Relaxed structures from a DFT study of an In vacancy near the interface of Al2O3 on In0.5Ga0.5As(110)

They can include metastable forms and reference structures, such as a clean host or a free molecule. Learned potentials proposed many of the starting structures, and made any amorphous part.

A periodic cell (Al60As54Ga30H4In23O90, charge +1), relaxed in r2SCAN:
261
Lattice="11.849 0 0 0 12.4576 0 0.4713 -0.3127 30.4117" pbc="T T T"
As 7.367 8.306 0.107
As 1.59 8.088 0.24
As 1.572 12.249 0.357
As 7.863 4.203 0.459
Ga 9.285 2.079 0.714
Ga 2.81 5.939 0.741
Ga 8.938 6.551 0.735
Ga 8.956 10.06 0.716
Ga 2.709 10.142 0.88
As 7.979 12.401 0.963
Ga 2.601 1.895 1.06
As 1.234 3.956 1.179
H 8.778 12.359 2.246
In 0.142 7.938 2.422
In 6.102 8.183 2.403
In 6.166 4.032 2.512
As 10.451 5.835 2.489
In 0.137 12.079 2.539
As 4.495 1.977 2.58
As 4.499 6.071 2.554
As 4.43 10.182 2.616
As 10.396 10.033 2.685
In 5.928 12.298 2.69
As 10.706 1.916 2.866
As 0.813 3.35 3.582
Ga 2.838 1.803 4.42
Ga 9.04 6.14 4.476
As 7.695 4.005 4.628
As 1.679 8.136 4.587
As 7.58 8.145 4.58
As 1.686 12.116 4.646
Ga 9.001 1.898 4.718
Ga 3.45 6.523 4.663
Ga 3.112 10.153 4.715
Ga 8.952 10.194 4.681
As 7.598 12.296 4.721
As 4.243 1.974 6.573
In 6.024 3.921 6.644
In 11.801 4.008 6.577
As 10.299 6.114 6.625
In 0.108 8.135 6.698
In 6.071 8.16 6.716
As 10.331 10.196 6.719
In 0.109 12.238 6.73
In 5.923 12.378 6.74
As 10.353 1.853 6.764
As 4.473 6.048 6.772
As 4.446 10.21 6.772
As 1.638 4.01 8.628
Ga 3.01 1.934 8.734
As 7.59 3.969 8.767
Ga 8.978 6.041 8.766
Ga 3.002 6.088 8.771
As 7.64 8.132 8.793
As 1.669 8.164 8.777
Ga 3.051 10.227 8.817
Ga 8.956 10.243 8.769
As 1.679 12.295 8.808
As 7.566 12.322 8.801
Ga 8.965 1.914 8.856
As 4.36 1.924 10.829
In 11.924 3.981 10.81
As 4.414 6.044 10.785
As 10.32 6.052 10.85
In 11.899 8.158 10.847
As 10.293 10.242 10.834
As 10.318 1.909 10.922
In 5.999 3.96 10.867
In 6.005 8.121 10.857
As 4.44 10.213 10.851
In 5.979 12.332 10.902
In 11.933 12.296 10.897
Ga 3.068 6.066 12.844
Ga 8.847 10.266 12.848
As 1.709 3.994 12.888
Ga 8.906 6.027 12.914
As 1.707 8.146 12.874
As 7.57 8.121 12.949
Ga 3.118 10.207 12.941
As 1.734 12.266 12.942
As 7.5 -0.122 13.023
Ga 3.065 1.914 12.971
Ga 8.931 1.907 13.014
As 7.533 3.972 12.99
In 11.786 8.148 14.805
As 10.234 10.213 14.825
As 10.314 6.008 14.934
In 11.863 12.239 14.912
As 10.441 1.93 14.998
In 12.003 4.001 15.013
As 4.333 6.072 14.954
As 4.474 10.233 15.031
As 4.414 1.915 15.111
In 5.97 4.003 15.14
In 5.987 8.105 15.066
In 6.151 -0.112 15.342
Ga 2.544 6.34 16.649
Ga 2.742 9.938 16.762
Ga 8.931 10.238 16.915
Ga 2.804 1.957 17
As 7.901 3.78 16.986
Ga 8.977 5.984 17.02
As 1.662 12.221 16.965
As 1.056 8.193 17.074
As 7.575 8.042 17.18
Ga 9.591 1.719 17.339
As 1.474 4.159 17.293
As 7.792 -0.071 17.421
O 3.548 6.682 18.239
H 3.486 9.506 18.191
H 7.135 3.88 18.289
O 10.362 10.023 18.274
O 10.773 2.843 18.455
O 9.96 5.565 18.832
O 3.412 1.492 18.891
O 10.486 0.516 18.997
O 4.987 4.142 19.108
Al 11.321 4.455 19.076
Al 11.023 11.379 19.186
Al 2.13 0.172 19.307
Al 3.823 5.398 19.387
Al 3.865 8.026 19.365
Al 7.073 8.51 19.624
O 5.266 9.128 19.58
Al 9.772 9.157 19.727
O 8.089 9.935 19.686
O 0.818 11.225 19.77
O 8.796 7.718 19.852
Al 11.169 1.858 19.957
Al 4.028 2.763 19.962
O 6.308 11.638 20.091
O 2.802 4.177 20.211
Al 9.008 6.085 20.237
O 3.257 11.307 20.212
O 1.118 1.408 20.26
O 2.298 8.411 20.301
O 5.945 2.373 20.411
Al 6.25 4.094 20.364
O 0.707 5.753 20.407
O 4.56 6.668 20.406
Al 4.92 10.666 20.387
O 7.357 5.455 20.502
Al 1.932 10.143 20.538
O 10.944 3.649 20.731
O 11.303 8.597 20.678
Al 6.343 0.753 20.769
O 10.106 10.81 20.757
Al 8.133 11.267 20.765
Al 0.811 7.448 20.878
O 8.076 0.603 21.108
O 6.755 8.014 21.4
Al 1.682 4.687 21.48
Al 5.915 6.427 21.548
O 10.683 1.236 21.677
O 3.568 2.206 21.651
Al 1.879 1.847 21.78
O 5.423 4.608 21.865
O 9.838 6 21.858
Al 11.213 10.014 21.972
O 5.272 0.474 22.091
O 5.017 10.243 22.146
Al 9.033 1.476 22.245
Al 10.223 4.272 22.229
O 1.229 10.021 22.158
O 7.791 10.557 22.404
O 1.162 3.264 22.504
O 8.765 3.211 22.622
Al 6.506 9.306 22.564
O 2.638 5.505 22.719
O 0.591 7.143 22.708
Al 11.496 0.48 23.047
O 1.444 0.568 22.957
Al 4.841 2.038 22.985
Al 10.646 7.221 22.99
O 5.191 6.688 23.129
O 10.446 8.95 23.185
Al 4.346 5.108 23.321
O 11.066 11.305 23.301
Al 4.791 11.674 23.264
O 8.958 0.505 23.728
O 11.157 4.467 23.699
Al 1.992 9.728 23.723
O 2.914 8.247 23.848
O 6.473 2.038 23.902
Al 1.983 6.689 23.914
O 4.301 3.486 24.023
Al 7.983 11.448 23.961
Al 7.62 3.375 24.129
O 3.232 10.965 24.146
O 4.106 0.815 24.161
O 6.191 8.788 24.197
O 6.284 11.76 24.225
O 11.206 1.63 24.348
Al 0.481 3.07 24.265
Al 4.561 7.719 24.4
Al 2.368 0.642 24.487
O 10.145 6.782 24.622
Al 10.742 10.104 24.605
O 6.925 4.814 24.689
O 3.651 6.089 24.912
O 0.725 9.753 24.921
O 2.076 2.319 24.97
O 8.891 10.345 24.977
Al 9.548 1.349 25.236
Al 11.251 5.415 25.248
Al 6.053 0.755 25.288
O 8.854 2.987 25.361
O 0.942 6.448 25.406
Al 3.733 2.853 25.561
O 12.083 3.903 25.83
Al 6.59 8.575 25.919
O 7.754 0.546 25.994
Al 3.35 11.09 25.977
O 2.104 -0.107 26.054
O 7.562 7.076 26.099
O 4.85 8.253 26.124
Al 9.313 7.107 26.172
Al 6.879 5.379 26.324
O 5.028 1.857 26.355
O 10.805 10.386 26.384
O 4.945 11.528 26.351
Al 3.829 5.682 26.647
O 3.037 4.057 26.722
O 10.262 5.735 26.776
O 2.545 9.784 26.839
Al 0.682 10.009 26.776
Al 9.019 10.174 26.809
O 10.161 1.496 26.876
O 7.168 9.889 26.95
O 5.411 5.539 27.136
Al 9.026 3.109 27.166
Al 1.353 3.731 27.159
Al 1.218 6.86 27.163
O 9.489 8.444 27.305
O 2.935 7.027 27.439
O 7.771 4.362 27.505
Al 3.767 8.63 27.511
O 12.195 8.333 27.595
Al 5.776 10.788 27.725
Al 1.794 0.411 27.803
Al 7.937 0.393 27.759
O 1.006 2.094 27.862
O 0.809 5.281 27.981
O 9.119 11.542 28.016
O 0.53 11.557 27.96
Al 4.974 1.276 28.117
O 6.302 -0.065 28.335
O 3.394 0.65 28.342
Al 11.134 1.941 28.251
O 8.108 2.038 28.298
O 10.434 3.578 28.332
Al 10.904 5.274 28.369
O 4.763 9.619 28.507
Al 10.711 8.313 28.634
Al 10.773 11.561 28.825
Al 7.01 3.356 28.876
O 5.476 2.645 29.021
O 10.565 6.671 29.365
O 10.782 0.807 29.534
O 10.635 9.875 29.509
H 4.034 5.172 29.855

A periodic cell (Al60As54Ga30H4In23O90, charge +2, net moment 1 μB), relaxed in r2SCAN:
261
Lattice="11.849 0 0 0 12.4576 0 0.4713 -0.3127 30.4117" pbc="T T T"
As 7.362 8.309 0.105
As 1.579 8.085 0.244
As 1.557 12.246 0.363
As 7.861 4.206 0.463
Ga 9.28 2.085 0.718
Ga 8.932 6.557 0.741
Ga 8.948 10.066 0.717
Ga 2.79 5.933 0.752
Ga 2.691 10.139 0.894
As 7.972 12.406 0.968
Ga 2.579 1.89 1.08
As 1.212 3.956 1.223
H 8.77 12.362 2.254
In 0.128 7.932 2.423
In 6.092 8.177 2.397
In 6.157 4.022 2.511
As 10.44 5.828 2.495
In 0.122 12.069 2.543
As 4.482 1.969 2.588
As 4.492 6.063 2.551
As 4.419 10.173 2.623
As 10.382 10.024 2.69
In 5.916 12.29 2.687
As 10.689 1.903 2.885
As 0.803 3.316 3.622
Ga 2.836 1.774 4.434
Ga 9.025 6.128 4.479
As 7.684 3.988 4.631
As 1.667 8.118 4.588
As 7.564 8.13 4.58
Ga 8.981 1.877 4.734
Ga 3.439 6.505 4.66
Ga 3.099 10.133 4.718
Ga 8.936 10.177 4.682
As 1.672 12.095 4.652
As 7.582 12.277 4.724
In 11.794 3.983 6.525
As 4.235 1.949 6.583
In 6.011 3.9 6.641
As 10.286 6.088 6.628
In 6.055 8.134 6.712
In 11.942 8.11 6.692
As 10.317 10.17 6.72
In 11.938 12.216 6.728
In 5.907 12.35 6.737
As 10.339 1.832 6.78
As 4.457 6.022 6.774
As 4.432 10.184 6.778
As 1.61 3.979 8.616
Ga 2.989 1.909 8.73
As 7.577 3.937 8.772
Ga 8.964 6.008 8.761
Ga 2.982 6.05 8.765
As 1.656 8.132 8.774
As 7.625 8.098 8.793
Ga 3.032 10.197 8.812
Ga 8.94 10.208 8.763
As 1.664 12.267 8.807
As 7.557 12.29 8.8
Ga 8.95 1.884 8.865
As 4.345 1.89 10.829
In 11.908 3.946 10.797
As 4.396 5.999 10.786
In 5.987 8.077 10.847
In 11.882 8.112 10.833
As 4.424 10.171 10.85
As 10.284 10.203 10.828
As 10.303 1.872 10.947
In 5.987 3.922 10.865
As 10.301 6.013 10.853
In 5.958 12.294 10.882
In 11.918 12.26 10.888
Ga 3.067 6.007 12.848
Ga 8.838 10.214 12.829
As 1.678 3.946 12.894
Ga 8.902 5.989 12.918
As 1.696 8.081 12.86
As 7.56 8.079 12.941
Ga 3.086 10.147 12.916
As 1.726 12.223 12.934
Ga 3.043 1.882 12.955
Ga 8.904 1.87 13.028
As 7.524 3.936 13.002
As 7.487 12.287 13.014
In 11.803 8.074 14.801
As 10.258 10.152 14.787
As 10.301 5.953 14.95
In 11.879 12.185 14.911
As 10.425 1.857 15.046
In 12 3.96 15.04
As 4.349 6.021 14.96
As 4.408 10.126 15.024
As 4.378 1.899 15.114
In 6.001 8.049 15.06
In 5.986 3.943 15.155
In 5.982 12.255 15.221
Ga 2.571 6.333 16.649
Ga 2.696 9.921 16.784
Ga 8.98 10.058 16.867
Ga 2.788 1.97 17.017
As 1.644 12.219 16.984
As 7.902 -0.176 17.082
As 7.923 3.705 17.053
Ga 9.016 5.919 17.064
As 1.039 8.154 17.086
As 7.576 7.959 17.198
As 1.493 4.172 17.298
Ga 9.71 1.794 17.433
O 3.566 6.702 18.238
H 3.473 9.513 18.195
O 10.376 10.049 18.26
H 7.17 3.806 18.362
O 10.883 2.906 18.5
O 3.416 1.514 18.893
O 9.98 5.585 18.863
O 10.457 0.581 18.977
O 4.999 4.167 19.111
Al 11.388 4.535 19.159
Al 11.029 11.428 19.153
Al 2.143 0.194 19.321
Al 3.841 5.425 19.396
Al 3.879 8.053 19.361
Al 7.085 8.543 19.624
O 5.284 9.164 19.552
O 8.095 9.984 19.65
Al 9.792 9.192 19.723
O 0.809 11.26 19.782
O 8.812 7.76 19.863
Al 11.197 1.906 20
Al 4.038 2.788 19.965
O 6.316 11.717 19.985
O 2.81 4.206 20.214
O 3.261 11.326 20.19
O 1.131 1.429 20.276
Al 9.011 6.123 20.255
O 2.301 8.428 20.29
Al 4.944 10.717 20.345
O 5.961 2.396 20.407
Al 6.261 4.119 20.373
O 0.696 5.754 20.39
O 4.57 6.703 20.408
O 7.363 5.488 20.5
Al 1.935 10.162 20.531
O 11.323 8.632 20.658
O 10.114 10.845 20.736
Al 6.352 0.78 20.778
O 10.948 3.675 20.775
Al 8.171 11.286 20.77
Al 0.815 7.466 20.868
O 8.09 0.621 21.096
O 6.762 8.045 21.391
Al 1.695 4.703 21.494
Al 5.922 6.455 21.551
O 10.686 1.244 21.676
O 3.582 2.226 21.651
Al 1.895 1.866 21.799
O 5.432 4.635 21.864
O 9.837 6.027 21.872
Al 11.231 10.042 21.962
O 5.275 0.481 22.078
O 5.041 10.28 22.1
O 1.244 10.041 22.154
Al 9.036 1.495 22.251
Al 10.207 4.298 22.259
O 7.8 10.583 22.391
O 1.174 3.284 22.514
O 8.757 3.226 22.63
Al 6.51 9.334 22.556
O 2.654 5.528 22.716
O 0.598 7.147 22.691
O 1.45 0.586 22.966
Al 4.847 2.046 22.995
Al 10.657 7.241 23
Al 11.502 0.499 23.055
O 5.206 6.71 23.132
O 10.458 8.971 23.164
Al 4.364 5.126 23.332
O 11.072 11.322 23.291
Al 4.791 11.682 23.252
O 8.965 0.519 23.726
O 11.159 4.49 23.713
Al 2.003 9.741 23.722
O 2.92 8.257 23.839
O 6.471 2.035 23.904
Al 1.993 6.703 23.917
O 4.305 3.499 24.023
Al 7.986 11.466 23.967
O 4.104 0.817 24.15
Al 7.605 3.378 24.144
O 3.258 10.957 24.143
O 6.19 8.818 24.186
O 6.284 11.763 24.208
O 11.207 1.652 24.349
Al 0.483 3.092 24.278
Al 4.567 7.74 24.399
Al 2.37 0.672 24.496
O 10.159 6.813 24.631
Al 10.748 10.117 24.596
O 6.907 4.821 24.695
O 3.662 6.104 24.913
O 0.73 9.767 24.912
O 2.083 2.344 24.976
O 8.896 10.349 24.966
Al 9.544 1.361 25.242
Al 6.031 0.731 25.308
Al 11.259 5.438 25.261
O 8.848 2.998 25.365
O 0.951 6.468 25.407
Al 3.74 2.883 25.57
O 12.088 3.924 25.84
Al 6.598 8.598 25.91
O 7.754 0.54 25.987
Al 3.367 11.11 25.972
O 2.113 -0.094 26.051
O 7.567 7.097 26.088
O 4.856 8.277 26.117
Al 9.318 7.13 26.179
Al 6.881 5.401 26.327
O 4.964 11.573 26.338
O 5.022 1.871 26.355
O 10.81 10.407 26.372
O 3.04 4.082 26.729
Al 3.835 5.706 26.653
O 10.264 5.754 26.781
O 2.553 9.806 26.83
Al 0.686 10.029 26.771
Al 9.028 10.193 26.805
O 10.163 1.512 26.878
O 7.174 9.914 26.939
O 5.417 5.567 27.143
Al 9.03 3.131 27.168
Al 1.358 3.752 27.171
Al 1.223 6.882 27.17
O 9.493 8.466 27.31
O 2.94 7.051 27.439
O 7.775 4.385 27.506
Al 3.773 8.652 27.504
O 12.199 8.356 27.595
Al 5.787 10.814 27.719
Al 1.797 0.425 27.803
Al 7.944 0.409 27.757
O 1.01 2.109 27.866
O 0.812 5.303 27.987
O 0.53 11.574 27.958
O 9.128 11.558 28.016
Al 4.973 1.296 28.122
O 6.308 -0.042 28.335
O 3.397 0.655 28.346
Al 11.136 1.957 28.255
O 8.106 2.057 28.29
O 10.438 3.596 28.334
Al 10.906 5.293 28.375
O 4.768 9.65 28.491
Al 10.717 8.332 28.64
Al 10.777 11.578 28.834
Al 7.01 3.374 28.873
O 5.474 2.668 29.018
O 10.566 6.69 29.369
O 10.78 0.825 29.539
O 10.636 9.892 29.516
H 3.99 5.145 29.86

A periodic cell (Al60As54Ga30H4In23O90, charge +2, net moment 1 μB), relaxed in r2SCAN:
261
Lattice="11.849 0 0 0 12.4576 0 0.4713 -0.3127 30.4117" pbc="T T T"
As 7.358 8.298 0.13
As 1.562 8.206 0.227
As 7.827 4.178 0.412
As 1.537 12.379 0.392
Ga 8.887 6.486 0.65
Ga 9.163 1.994 0.676
Ga 8.933 10.073 0.689
Ga 2.75 6.094 0.814
As 7.82 12.343 0.832
Ga 2.686 10.265 0.912
Ga 2.488 1.886 1.443
As 1.142 3.967 2.054
H 8.628 12.353 2.112
In 6.071 8.203 2.414
In 6.131 4.112 2.462
In 0.232 8.144 2.49
As 10.61 2.205 2.648
As 4.464 6.127 2.554
As 10.382 6.133 2.554
As 4.392 10.205 2.642
In 0.044 12.341 2.575
As 4.54 2.013 2.694
As 10.388 10.174 2.661
In 5.904 12.289 2.682
As 1.784 4.01 4.447
Ga 9.02 1.962 4.604
As 7.627 4.019 4.616
Ga 3.16 6.1 4.641
Ga 8.98 6.095 4.615
As 1.743 8.141 4.626
As 7.59 8.163 4.57
As 1.718 12.334 4.637
Ga 3.052 10.242 4.727
Ga 8.961 10.221 4.679
As 7.619 12.326 4.673
Ga 3.15 1.936 4.753
In 11.897 3.99 6.53
As 10.335 1.901 6.709
In 6.056 3.992 6.721
As 4.444 6.051 6.727
As 10.334 6.079 6.681
In 6.027 8.137 6.687
In 11.945 8.14 6.664
As 10.357 10.224 6.705
In 0.109 12.305 6.704
As 4.457 1.92 6.813
As 4.447 10.229 6.752
In 6.052 12.302 6.777
As 1.639 3.979 8.668
As 1.681 8.131 8.745
Ga 3.014 1.916 8.823
Ga 9 1.905 8.82
As 7.638 3.972 8.809
Ga 3.025 6.043 8.75
Ga 8.995 6.049 8.785
As 7.634 8.125 8.759
Ga 3.049 10.205 8.799
Ga 8.994 10.207 8.767
As 1.681 12.282 8.796
As 7.643 12.286 8.842
In 11.938 3.955 10.822
As 4.424 6.015 10.782
In 6.015 8.092 10.828
In 11.937 8.116 10.825
As 4.442 10.181 10.838
As 10.331 10.195 10.831
As 4.385 1.896 10.886
As 10.331 1.883 10.927
In 6.013 3.941 10.873
As 10.34 6.033 10.866
In 5.986 12.293 10.881
In 11.941 12.268 10.881
Ga 3.095 6.009 12.843
Ga 8.864 10.214 12.817
As 1.705 3.952 12.911
Ga 8.926 5.999 12.913
As 1.731 8.085 12.859
As 7.579 8.086 12.929
Ga 3.108 10.156 12.909
As 1.747 12.23 12.929
Ga 3.066 1.885 12.985
Ga 8.926 1.874 13.004
As 7.55 3.944 13.005
As 7.514 12.287 13.01
In 11.823 8.077 14.785
As 10.276 10.152 14.777
As 10.32 5.958 14.945
In 11.891 12.187 14.895
As 10.442 1.862 15.027
In 12.015 3.964 15.039
As 4.369 6.024 14.956
In 6.016 8.054 15.043
As 4.426 10.131 15.018
As 4.401 1.901 15.129
In 6.003 3.948 15.151
In 6.003 12.256 15.213
Ga 2.58 6.336 16.632
Ga 2.706 9.926 16.771
Ga 8.99 10.057 16.849
Ga 2.797 1.971 17.011
As 7.936 3.708 17.046
Ga 9.027 5.924 17.047
As 1.651 12.221 16.971
As 7.916 -0.176 17.07
As 1.05 8.158 17.073
As 7.585 7.96 17.181
As 1.505 4.176 17.294
Ga 9.713 1.794 17.406
O 3.574 6.706 18.221
H 3.476 9.519 18.188
O 10.382 10.046 18.244
H 7.199 3.806 18.366
O 10.886 2.908 18.477
O 9.986 5.589 18.845
O 3.42 1.512 18.884
O 10.46 0.582 18.956
O 5 4.168 19.092
Al 11.393 4.535 19.136
Al 11.03 11.429 19.134
Al 2.143 0.194 19.305
Al 3.879 8.055 19.346
Al 3.842 5.426 19.376
O 5.287 9.163 19.535
Al 7.086 8.542 19.604
O 8.095 9.984 19.629
Al 9.791 9.194 19.705
O 8.812 7.762 19.85
O 0.807 11.261 19.769
Al 4.038 2.791 19.949
Al 11.197 1.907 19.974
O 6.312 11.715 19.965
O 2.813 4.208 20.198
Al 9.011 6.124 20.232
O 3.259 11.326 20.175
O 1.128 1.431 20.254
O 2.301 8.428 20.276
Al 4.94 10.715 20.323
O 5.955 2.397 20.395
Al 6.263 4.119 20.352
O 0.697 5.756 20.373
O 4.567 6.703 20.393
O 7.362 5.491 20.482
Al 1.933 10.163 20.515
O 11.319 8.631 20.644
O 10.111 10.847 20.718
Al 8.165 11.287 20.746
Al 6.343 0.778 20.757
O 10.948 3.675 20.753
Al 0.815 7.467 20.847
O 8.082 0.623 21.069
O 6.761 8.045 21.373
Al 1.694 4.705 21.474
Al 5.922 6.455 21.531
O 3.575 2.229 21.633
O 10.681 1.247 21.651
Al 1.889 1.869 21.776
O 5.434 4.634 21.846
O 9.834 6.026 21.849
Al 11.227 10.045 21.942
O 5.26 0.477 22.053
O 1.238 10.041 22.136
O 5.031 10.276 22.079
Al 9.029 1.498 22.219
Al 10.202 4.298 22.232
O 7.793 10.584 22.368
O 1.171 3.286 22.496
Al 6.503 9.337 22.533
O 8.747 3.229 22.6
O 2.652 5.529 22.696
O 0.594 7.148 22.672
O 1.442 0.589 22.941
Al 11.493 0.5 23.03
Al 4.837 2.044 22.97
Al 10.652 7.246 22.969
O 5.202 6.709 23.113
O 10.451 8.974 23.144
Al 4.778 11.678 23.228
Al 4.363 5.124 23.309
O 11.069 11.324 23.275
O 8.957 0.52 23.693
O 11.152 4.486 23.688
Al 1.992 9.74 23.704
O 2.912 8.257 23.82
O 6.461 2.034 23.873
Al 1.987 6.702 23.893
Al 7.978 11.469 23.941
O 4.293 3.497 24
O 4.094 0.816 24.13
Al 7.59 3.381 24.109
O 3.243 10.96 24.123
O 6.176 8.823 24.163
O 6.275 11.762 24.178
O 11.197 1.653 24.323
Al 0.475 3.089 24.253
Al 4.558 7.74 24.373
Al 2.358 0.668 24.472
O 10.152 6.812 24.6
Al 10.741 10.118 24.576
O 6.882 4.818 24.666
O 3.656 6.103 24.893
O 0.718 9.755 24.895
O 8.89 10.353 24.941
O 2.071 2.339 24.961
Al 9.53 1.364 25.206
Al 11.25 5.436 25.228
Al 6.016 0.73 25.278
O 8.834 3.001 25.33
O 0.944 6.463 25.384
Al 3.73 2.879 25.546
O 12.075 3.921 25.817
Al 6.584 8.599 25.883
O 2.076 -0.106 26.019
O 7.743 0.538 25.95
Al 3.35 11.115 25.955
O 7.551 7.095 26.053
Al 9.302 7.124 26.14
O 4.847 8.265 26.095
O 5.013 1.871 26.328
Al 6.862 5.404 26.295
O 4.955 11.562 26.3
O 10.802 10.402 26.359
Al 3.827 5.702 26.629
O 3.029 4.079 26.707
O 10.246 5.747 26.743
O 10.144 1.512 26.844
O 2.543 9.8 26.808
Al 0.679 10.019 26.752
Al 9.011 10.187 26.774
O 7.161 9.91 26.913
Al 9.015 3.132 27.131
Al 1.346 3.742 27.145
O 5.405 5.56 27.135
Al 1.215 6.873 27.143
O 9.477 8.456 27.277
O 2.931 7.045 27.428
O 7.77 4.396 27.466
Al 3.766 8.65 27.478
O 12.185 8.341 27.578
Al 7.928 0.412 27.72
Al 5.774 10.815 27.689
Al 1.781 0.418 27.778
O 0.989 2.104 27.855
O 0.795 5.297 27.963
O 0.53 11.556 27.955
O 9.106 11.555 27.974
Al 4.954 1.295 28.097
Al 11.109 1.942 28.227
O 8.077 2.065 28.242
O 6.294 -0.04 28.301
O 3.393 0.611 28.278
O 10.423 3.588 28.311
Al 10.886 5.283 28.327
O 4.76 9.648 28.464
Al 10.693 8.32 28.61
Al 6.981 3.39 28.818
Al 10.753 11.562 28.785
O 5.448 2.683 28.975
O 10.538 6.669 29.341
O 10.737 0.798 29.495
O 10.612 9.881 29.483
H 3.482 4.882 29.974
